Simulation summary

ordered SrPt2Ge0.5Si1.5 (P-4m2, No. 115)
functional: DFT (r2SCAN)
mean atoms-in-molecules (AIM) basin volume for Sr: 16.8 Å³
mean atoms-in-molecules (AIM) basin volume for Pt: 24.2 Å³
mean atoms-in-molecules (AIM) basin volume for Ge: 15.5 Å³
mean atoms-in-molecules (AIM) basin volume for Si: 13.6 Å³

BaPd2H4 (I41/a)
functional: DFT (r2SCAN)
mean atoms-in-molecules (AIM) basin volume for Ba: 25.9 Å³
mean atoms-in-molecules (AIM) basin volume for Pd: 20.0 Å³
mean atoms-in-molecules (AIM) basin volume for H: 5.5 Å³

Fe2PS3 (Pm)
functional: DFT (r2SCAN)
mean atoms-in-molecules (AIM) basin volume for Fe: 9.3 Å³
mean atoms-in-molecules (AIM) basin volume for P: 14.9 Å³
mean atoms-in-molecules (AIM) basin volume for S: 16.0 Å³

HgBa2S3 (Pnma, No. 62)
functional: r²SCAN+rVV10
mean atoms-in-molecules (AIM) basin volume for Ba: 26.7 Å³
mean atoms-in-molecules (AIM) basin volume for Hg: 22.9 Å³
mean atoms-in-molecules (AIM) basin volume for S: 30.4 Å³

YCu2Al (Fm-3m)
functional: DFT (r2SCAN)
mean atoms-in-molecules (AIM) basin volume for Y: 14.2 Å³
mean atoms-in-molecules (AIM) basin volume for Cu: 18.5 Å³
mean atoms-in-molecules (AIM) basin volume for Al: 15.1 Å³

Am2ON (R-3m, No. 166)
functional: DFT (r2SCAN)
mean atoms-in-molecules (AIM) basin volume for Am: 18.9 Å³
mean atoms-in-molecules (AIM) basin volume for O: 12.4 Å³
mean atoms-in-molecules (AIM) basin volume for N: 13.6 Å³

Bi3Pd12Mg (P4/mmm, No. 123)
functional: DFT (r2SCAN)
mean atoms-in-molecules (AIM) basin volume for Mg: 5.6 Å³
mean atoms-in-molecules (AIM) basin volume for Pd: 17.2 Å³
mean atoms-in-molecules (AIM) basin volume for Bi: 18.5 Å³

Bi3SnRh4Sr2 (P-4m2, No. 115)
functional: DFT (r2SCAN)
mean atoms-in-molecules (AIM) basin volume for Sr: 19.5 Å³
mean atoms-in-molecules (AIM) basin volume for Rh: 23.5 Å³
mean atoms-in-molecules (AIM) basin volume for Sn: 23.0 Å³
mean atoms-in-molecules (AIM) basin volume for Bi: 26.5 Å³

Gd3Si6N11 (P4bm, No. 100)
functional: DFT (r2SCAN)
mean atoms-in-molecules (AIM) basin volume for Gd: 15.4 Å³
mean atoms-in-molecules (AIM) basin volume for Si: 3.1 Å³
mean atoms-in-molecules (AIM) basin volume for N: 16.0 Å³

C14H14N2O2S2 (P-1)
functional: r²SCAN+rVV10
mean atoms-in-molecules (AIM) basin volume for C: 10.7 Å³
mean atoms-in-molecules (AIM) basin volume for H: 6.3 Å³
mean atoms-in-molecules (AIM) basin volume for O: 18.5 Å³
mean atoms-in-molecules (AIM) basin volume for N: 13.6 Å³
mean atoms-in-molecules (AIM) basin volume for S: 18.6 Å³

InTlLiI3 (P21/m, No. 11)
functional: r²SCAN+rVV10
mean atoms-in-molecules (AIM) basin volume for Li: 4.1 Å³
mean atoms-in-molecules (AIM) basin volume for Tl: 32.8 Å³
mean atoms-in-molecules (AIM) basin volume for In: 33.7 Å³
mean atoms-in-molecules (AIM) basin volume for I: 50.5 Å³

AuFe2TlCl8 (P-1, No. 2)
functional: r²SCAN+U+rVV10
mean atoms-in-molecules (AIM) basin volume for Tl: 32.3 Å³
mean atoms-in-molecules (AIM) basin volume for Fe: 11.1 Å³
mean atoms-in-molecules (AIM) basin volume for Au: 28.4 Å³
mean atoms-in-molecules (AIM) basin volume for Cl: 29.9 Å³

Sc2Te3 (P21/m, No. 11)
functional: r²SCAN+rVV10
mean atoms-in-molecules (AIM) basin volume for Sc: 11.8 Å³
mean atoms-in-molecules (AIM) basin volume for Te: 42.0 Å³

Sn7Ir5 (I4mm, No. 107)
functional: DFT (r2SCAN)
mean atoms-in-molecules (AIM) basin volume for Ir: 21.6 Å³
mean atoms-in-molecules (AIM) basin volume for Sn: 18.8 Å³

Sc3RuPd2Ge3 (Amm2)
functional: DFT (r2SCAN)
mean atoms-in-molecules (AIM) basin volume for Sc: 10.9 Å³
mean atoms-in-molecules (AIM) basin volume for Ru: 20.1 Å³
mean atoms-in-molecules (AIM) basin volume for Pd: 20.1 Å³
mean atoms-in-molecules (AIM) basin volume for Ge: 19.5 Å³

Zn2IrSc (Pmmn, No. 59)
functional: DFT (r2SCAN)
mean atoms-in-molecules (AIM) basin volume for Sc: 10.0 Å³
mean atoms-in-molecules (AIM) basin volume for Ir: 23.2 Å³
mean atoms-in-molecules (AIM) basin volume for Zn: 13.9 Å³